{"compound": "fluorite CaF2", "system": "Rh_{Ca} defect, using elemental reference phases for the atomic chemical potentials", "method": "DFT-HSE06", "remark": "a hybrid suits this metal reservoir poorly; not checked against measurements", "formation energy with Fermi level at valence band top (charge -1) [eV]": 14.12, "formation energy with Fermi level at valence band top (charge -2) [eV]": 22.37, "formation energy with Fermi level at valence band top (charge -3) [eV]": 31.02}
{"compound": "monoclinic HfO2", "space_group": "P21/c", "system": "Ti on Hf's site next to Zr on Hf's site, charge -1, spin 1/2, about C1 symmetry, nucleus: Zr with 7 O at 2.03 to 2.29 Å, part of the defect, 3.85 Å from the atom with the most spin", "method": "DFT-HSE06", "remark": "hardly checked against measurements for such a metal; the isotropic part is numerically unsure by about 3 MHz; the isotropic part lacks core polarization", "principal ⁹¹Zr hyperfine value (smallest in size) [MHz]": -0.05, "principal ⁹¹Zr hyperfine value (middle in size) [MHz]": 0.22, "principal ⁹¹Zr hyperfine value (largest in size) [MHz]": -0.64}
{"compound": "initially clean NbN(100) after O-for-N substitution at 2.6 nm⁻²", "system": "reaction N(surface) + H2O(g) + 1/2 H2(g) → O(surface) + NH3(g), in-plane supercell area: 0.78 nm2", "method": "rev-vdW-DF2//r2SCAN+rVV10", "remark": "not checked against measurements; a rebuilt layer, which a real surface needn't reach", "mean reaction energy (from zero up to this coverage) [eV]": -0.12, "mean reaction energy (from 1.3 per nm² up to this coverage) [eV]": -0.35}
{"compound": "W replacing Ir at the coincidence interface of IrAl(110) with O-terminated α-quartz SiO2(0001)", "system": "solute coverage 1 atom per 1.27 nm², 10:6 coincidence cell, 0° rotation, SiO2 strained 1.4% and -0.6%", "method": "DFT-PBEsol", "remark": "not checked against measurements; an idealized interface, with no sites tried inside the SiO2; the partner has distorted", "segregation energy from a substitutional site in bulk IrAl (negative if bound) (most stable site) [eV]": -2.79}
{"compound": "freestanding Hf0.5Zr0.5O2 membrane with (110) faces and 8 cation layers, derived from the polar oIII polymorph (Pca2_1)", "system": "P ∥ c, alternating Hf/Zr planes, 1 O_ads (peroxo) per face per 37 Å²", "method": "r2SCAN+rVV10", "remark": "not checked against measurements", "spacing between cation layers 1 and 2 (counted from the surface, mean of both faces) [Å]": 1.447, "spacing between cation layers 2 and 3 (counted from the surface, mean of both faces) [Å]": 2.125, "spacing between cation layers 3 and 4 (counted from the surface, mean of both faces) [Å]": 1.558, "spacing between cation layers 4 and 5 (counted from the surface, mean of both faces) [Å]": 2.071}
{"compound": "amorphous In-Ga-Zn oxide (In:Ga:Zn = 2:3:1)", "system": "In atom (with a share of the trapped electrons; neighbours O at 2.13, 2.15, 2.18 and 2.20 Å; nearest metal In at 2.77 Å; 2.04 Å from the defect) at an O vacancy with one H 2.6 Å away (charge -1; as H on metal; the missing O was bonded to 3 In; the metals nearest to the vacant site are In at 1.5 Å, In at 2.0 Å, In at 2.3 Å, Ga at 3.1 Å and Zn at 3.2 Å)", "method": "DFT-r2SCAN", "remark": "not checked against measurements; a learned potential made the glass; metals trap two of the electrons, and in HSE06 such forms are almost never as stable as charge +1; without the cell's charged background, about 0.2 eV higher per unit of positive charge; with the core hole its sign may differ", "initial-state In 1s binding-energy shift (relative to its element's mean in the defect-free film) [eV]": 0.01, "initial-state In 1s binding-energy shift (relative to the same atom without the defect) [eV]": 0.30}
{"compound": "amorphous In-Ga-Zn-O (In:Ga:Zn = 1:3:2)", "system": "O vacancy holding one H (charge +1)", "method": "DFT-r2SCAN", "remark": "not checked against measurements; a learned potential made the glass; without the cell's charged background, about 0.2 eV higher per unit of positive charge; with the core hole its sign may differ; some sites include a lasting rearrangement of the glass", "initial-state O 1s binding-energy shift (averaged over the O within 4 Å of the defect, relative to the same atoms without it, mean over 24 sites) [eV]": 0.12, "initial-state O 1s binding-energy shift (averaged over the O within 4 Å of the defect, relative to the same atoms without it, lowest of 24 sites) [eV]": -0.18, "initial-state O 1s binding-energy shift (averaged over the O within 4 Å of the defect, relative to the same atoms without it, highest of 24 sites) [eV]": 0.30}
{"compound": "initially bare rutile GeO2(110), after replacing 1.9 O per nm² by 2 Br each", "system": "1.07 nm² cell", "method": "HSE06//r2SCAN+rVV10", "remark": "sensitive to the slab's thickness", "shift of the vacuum level from the unmodified surface (against the potential deep in the slab) [eV]": -0.19}
{"compound": "Ge(100)-(2×1), with one SH and one H on each dimer, and every SH on the same side of the row", "system": "etch step (*Ge)2(*GeH)Ge(SH) + H2O(g) → (*Ge)2Ge(OH)(SH) + *GeH2 (H2O breaking the Ge-Ge dimer bond), at a site where one Ge atom starts bonded to S at 2.26, Ge at 2.45, Ge at 2.46, Ge at 2.50 Å, 1.28 nm² cell", "method": "rev-vdW-DF2//r2SCAN+rVV10", "remark": "not checked against measurements", "adsorption energy before reaction (negative if bound) [eV]": -0.37, "reaction energy (from the separated reactants to the product) [eV]": 0.09}
{"compound": "fluorinated anatase TiO2(101), with 5.2 terminal F and 5.2 bridging F per nm², after adsorbing 3.4 HF per nm²", "system": "in-plane supercell area: 1.16 nm2", "method": "r2SCAN+rVV10", "remark": "a rebuilt layer, which a real surface needn't reach; from a provisional projection", "mean H-O ICOHP (added H bonded to 1 O) [eV]": -9.25, "mean H-O bond order ICOBI (added H bonded to 1 O)": 0.71}
{"compound": "the reaction CH2CHCH2* → CH2CHCH* + H* on Si-terminated MnP-type RhSi(011) (axes b < a < c) precovered with 10.1 Si per nm²", "system": "1.58 nm² cell", "method": "harmonic transition-state theory on RPBE//rev-vdW-DF2", "remark": "the surface itself rearranges; the search may have missed a lower arrangement of the layer", "log10 of the backward rate constant in s⁻¹ (300 °C, per site at unit coverages)": -3.3}
{"compound": "beta-Ga2O3", "space_group": "C2/m", "system": "Be on Ga's site next to C on O's site, charge +3, on the Ga site with 6 O at 1.94 to 2.07 Å and the O site with 4 Ga at 1.87 to 2.07 Å, atom: Be with 4 O at 1.56 to 1.82 Å and 2 Ga at 2.53 Å, part of the defect", "method": "HSE06 ΔSCF on r2SCAN geometries", "remark": "such values missed their lab check, which had only other elements", "core-level Be 1s binding-energy shift (relative to Be on Ga's site at charge -1) [eV]": 2.18}
{"compound": "InP(110) at zero adsorbate coverage", "system": "etch step SF4(g) → 2 F (each on 1 In) + SF2 (on 1 P) (SF4 breaking its S-F bond), in-plane supercell area: 1.47 nm2", "method": "RPBE//r2SCAN+rVV10", "remark": "not checked against measurements", "reaction energy (from the separated reactants to the product) [eV]": -0.81}
{"compound": "amorphous In-Ga-Zn oxide (In:Ga:Zn = 1:1:4)", "system": "Zn atom (bonded to 5 O; to 4 O without the defect; 3.79 Å from the defect) at an O vacancy with one H 4.2 Å away (charge -1; as H on metal; the missing O was bonded to 1 In and 3 Zn; the metals nearest to the vacant site are Ga at 1.5 Å, In at 1.8 Å, Zn at 2.5 Å, Zn at 2.6 Å and Zn at 3.3 Å)", "method": "DFT-r2SCAN", "remark": "such values missed their lab check; a learned potential made the glass; metals trap two of the electrons, and in HSE06 such forms are almost never as stable as charge +1", "quadrupole coupling C_Q of ⁶⁷Zn [MHz]": 15.7, "field-gradient asymmetry η": 0.52}
{"compound": "gaseous Ti(C9H15N2)(C5H5)Cl2 (C9H15N2 has SMILES CC(C)c1cc(C(C)C)[n-]n1)", "system": "from the crystal with space group P21/c, 12 formula units per primitive cell", "method": "rev-vdW-DF2", "dipole moment [D]": 4.91, "mean Ti-Cl bond length [Å]": 2.272, "mean Ti-N bond length [Å]": 2.029, "mean Ti-C bond length [Å]": 2.374}
{"compound": "SiHCl3 on Si-terminated C54 TiSi2(111) with preadsorbed CH3CH(CH3)O (4.4 nm⁻²)", "system": "periodic surface cell of 1.36 square nanometres", "method": "optB88-vdW//rev-vdW-DF2", "remark": "the same calculation in rev-vdW-DF2 missed its lab check on clean surfaces; the surface itself rearranges; the layer rearranges into a lower form than its reference; a pose with a barely broken bond is lower; an adsorbed state may be short-lived; the search may have missed a lower arrangement of the layer", "change in adsorption energy from the clean surface (positive if weaker) [eV]": 0.05}